Q: What does LDA give for Co₄CuIn (space group F4̄3m) (parallel spins)?
A: The density of electronic states g(E) within roughly 0.2 eV on either side of the Fermi level is 1.347 states/eV per atom, the spin polarization around the Fermi energy is -70.09 % and the maximum spin magnetic moment on a single atom is 1.550 Bohr magnetons.

Q: What does MVS give for fcc gold (+1.5% equibiaxial strain in (111), other strain components zero)?
A: The density of electronic states g(E) within roughly 0.2 eV on either side of the Fermi level is 0.263 states/eV per atom and the mean magnitude of the group velocity on the Fermi surface is 14.71 10⁵ m/s.

Q: What does BLYP give for Mn₂SeTe (space group Pmmn) (remark: not the ground state)?
A: The density of electronic states g(E) within roughly 0.2 eV on either side of the Fermi level is 0.632 states/eV per atom, the spin polarization around the Fermi energy is -26.11 % and the maximum spin magnetic moment on a single atom is 4.551 Bohr magnetons.

Task: estimate the HSE06 result for rock-salt yttrium monoselenide (space group Fm3̄m).
Answer: density of electronic states g(E) within roughly 0.2 eV on either side of the Fermi level 0.434 states/eV per atom and mean magnitude of the group velocity on the Fermi surface 9.819 10⁵ m/s

Task: estimate the WC result for Sc₄CP₂ (space group I4/mmm).
Answer: density of electronic states g(E) within roughly 0.2 eV on either side of the Fermi level 0.828 states/eV per atom

Q: What does MS-PBEl give for AlW4Mo5 (space group P4/mmm) (remark: doubtful)?
A: The density of electronic states g(E) within roughly 0.2 eV on either side of the Fermi level is 0.670 states/eV per atom.

Q: What does PBEsol give for rutile-type ruthenium oxide ((110) in-plane biaxial strain of +1%)?
A: The density of electronic states g(E) within roughly 0.2 eV on either side of the Fermi level is 0.597 states/eV per atom, the strain energy Es is 4.204 meV per atom and the average in-plane stress (σxx + σyy)/2 (tensile > 0) is 6.707 GPa.

Q: What does r²SCAN give for MgZr₄N₅ (space group Immm)?
A: The density of electronic states g(E) within roughly 0.2 eV on either side of the Fermi level is 0.241 states/eV per atom.

Q: What does BLYP give for Ni (space group Fm-3m) (+1.5% uniaxial strain along [111], other dimensions held)?
A: The density of electronic states g(E) within roughly 0.2 eV on either side of the Fermi level is 1.703 states/eV per atom, the mean magnitude of the group velocity on the Fermi surface is 2.744 10⁵ m/s, the spin polarization around the Fermi energy is -80.54 % and the maximum spin magnetic moment on a single atom is 0.627 Bohr magnetons.
Measurements on unstrained Ni (fcc, Fm-3m) find an ordered moment of 0.6 μB (for Ni, 0 K, neutron diffraction).

Task: estimate the vdW-DF-cx result for Zr₄NbN₄ (space group I4/m).
Answer: density of electronic states g(E) within roughly 0.2 eV on either side of the Fermi level 0.356 states/eV per atom

Task: estimate the r²SCAN result for Ru₂PtNiAl₄ (space group P4mm).
Answer: density of electronic states g(E) within roughly 0.2 eV on either side of the Fermi level 0.379 states/eV per atom, Hill-averaged shear modulus GH 103.3 GPa, isotropic Young's modulus in the Voigt–Reuss–Hill (VRH) scheme 264.9 GPa, c11 302.8 GPa, c12 162.0 GPa and c13 132.6 GPa

Task: estimate the PBEsol result for La₂Cu₂AlGa₅ (space group Amm2) (uniaxially strained by +2.4% along [001]).
Answer: density of electronic states g(E) within roughly 0.2 eV on either side of the Fermi level 0.318 states/eV per atom, strain energy Es 2.963 meV per atom and σ_uniaxial (tensile > 0) 1.956 GPa

Task: estimate the AM05 result for HfPd₂In (space group P4/mmm).
Answer: density of electronic states g(E) within roughly 0.2 eV on either side of the Fermi level 0.503 states/eV per atom and mean magnitude of the group velocity on the Fermi surface 4.277 10⁵ m/s

Q: What does rev-vdW-DF2 give for NbSnPtS6 (space group P3m1) (+1.12% shear strain between [1-100] and [11-20])?
A: The density of electronic states g(E) within roughly 0.2 eV on either side of the Fermi level is 0.273 states/eV per atom, the strain energy Es is 0.448 meV per atom and the σ_shear is 0.634 GPa.

Task: estimate the r²SCAN result for lanthanum orthoferrite (LaFeO₃) (space group P4/mbm).
Answer: density of electronic states g(E) within roughly 0.2 eV on either side of the Fermi level 0.249 states/eV per atom, spin polarization around the Fermi energy -14.37 % and maximum spin magnetic moment on a single atom 3.891 Bohr magnetons
In experiments on LaFeO3 (Pnma), the ordered moment is 4.6 μB (for Fe).

Task: estimate the rev-vdW-DF2 result for titanium(IV) selenide (TiSe₂) (space group R3̄m).
Answer: density of electronic states g(E) within roughly 0.2 eV on either side of the Fermi level 0.327 states/eV per atom

Task: estimate the TPSS result for HfZr₄MoSi₄ (space group P4/m) (using the HfTi₄MoSi₄ cell parameters).
Answer: density of electronic states g(E) within roughly 0.2 eV on either side of the Fermi level 0.352 states/eV per atom

Task: estimate the PBEsol result for Ta2Co (space group I4/mcm) (+3% uniaxial strain along [110], other dimensions held) (remark: doubtful: the average over energy may be far from the value at the Fermi level itself, and can even change the other way).
Answer: density of electronic states g(E) within roughly 0.2 eV on either side of the Fermi level 0.876 states/eV per atom

Task: estimate the MS0 result for IrGa (space group Pnma).
Answer: density of electronic states g(E) within roughly 0.2 eV on either side of the Fermi level 0.446 states/eV per atom

Task: estimate the rMGGAC result for Au₈Li (space group I4/mmm).
Answer: density of electronic states g(E) within roughly 0.2 eV on either side of the Fermi level 0.267 states/eV per atom

Q: What does PBEsol give for Si (space group R-3m)?
A: The density of electronic states g(E) within roughly 0.2 eV on either side of the Fermi level is 0.426 states/eV per atom.

Q: What does r²SCAN give for Y₃PdZn₂ (space group P4/mmm) (uniaxially strained by -2.4% along [001])?
A: The density of electronic states g(E) within roughly 0.2 eV on either side of the Fermi level is 0.597 states/eV per atom, the strain energy Es is 3.068 meV per atom and the σ_uniaxial (tensile > 0) is -1.796 GPa.

Task: estimate the PBEsol result for Zr₃Ga (space group Pm3̄m).
Answer: density of electronic states g(E) within roughly 0.2 eV on either side of the Fermi level 0.696 states/eV per atom, mean magnitude of the group velocity on the Fermi surface 3.726 10⁵ m/s, Hill-averaged shear modulus GH 56.58 GPa, isotropic Young's modulus in the Voigt–Reuss–Hill (VRH) scheme 144.7 GPa, c11 157.1 GPa and c12 85.13 GPa

Q: What does r²SCAN give for RuCu₂ (space group Cmcm)?
A: The density of electronic states g(E) within roughly 0.2 eV on either side of the Fermi level is 0.935 states/eV per atom, the Hill-averaged shear modulus GH is 57.61 GPa, the isotropic Young's modulus in the Voigt–Reuss–Hill (VRH) scheme is 157.4 GPa, the VRH Poisson's ratio is 0.366, the longitudinal wave velocity of the polycrystalline aggregate is 5.174 km/s and the transverse sound velocity vt of the polycrystalline aggregate is 2.379 km/s.

Task: estimate the PBEsol+SOC result for PuSn3 (space group Pm-3m) (remark: not the ground state).
Answer: density of electronic states g(E) within roughly 0.2 eV on either side of the Fermi level 1.524 states/eV per atom, maximum spin magnetic moment on a single atom 4.680 Bohr magnetons and max. abs. orbital moment on a single atom 2.131 Bohr magnetons

Q: What does LDA+SOC give for Mo₂WAl (space group P4/mmm)?
A: The density of electronic states g(E) within roughly 0.2 eV on either side of the Fermi level is 0.920 states/eV per atom and the mean magnitude of the group velocity on the Fermi surface is 3.144 10⁵ m/s.

Task: estimate the r2SCAN+rVV10 result for CrRu₂Pt₆ (space group C2/m) (remark: not the ground state; doubtful).
Answer: density of electronic states g(E) within roughly 0.2 eV on either side of the Fermi level 1.089 states/eV per atom, spin polarization around the Fermi energy 11.25 % and maximum spin magnetic moment on a single atom 3.009 Bohr magnetons

Task: estimate the r²SCAN result for NiCu₃Al (space group I4mm) (under 5 GPa pressure).
Answer: density of electronic states g(E) within roughly 0.2 eV on either side of the Fermi level 0.408 states/eV per atom

Q: What does r²SCAN give for CaAgAs (space group P6̄m2)?
A: The density of electronic states g(E) within roughly 0.2 eV on either side of the Fermi level is 0.178 states/eV per atom, the mean magnitude of the group velocity on the Fermi surface is 3.941 10⁵ m/s, the Hill-averaged shear modulus GH is 25.76 GPa, the isotropic Young's modulus in the Voigt–Reuss–Hill (VRH) scheme is 67.60 GPa, the relative energy vs. the P63mc polymorph is 74.08 meV per atom and the VRH Poisson's ratio is 0.312.

Q: What does PBEsol give for PtAgF₆ (space group R3̄) (uniaxially strained by +3% along [11̄00])?
A: The density of electronic states g(E) within roughly 0.2 eV on either side of the Fermi level is 0.975 states/eV per atom, the strain energy Es is 0.262 meV per atom and the σ_uniaxial (tensile > 0) is 0.539 GPa.

Task: estimate the r²SCAN result for TiNbGaC (space group Pm).
Answer: density of electronic states g(E) within roughly 0.2 eV on either side of the Fermi level 0.414 states/eV per atom

Q: What does PBEsol give for PbMn4Se2Te3 (space group I-4m2)?
A: The density of electronic states g(E) within roughly 0.2 eV on either side of the Fermi level is 0.431 states/eV per atom, the spin polarization around the Fermi energy is -35.86 % and the maximum spin magnetic moment on a single atom is 4.260 Bohr magnetons.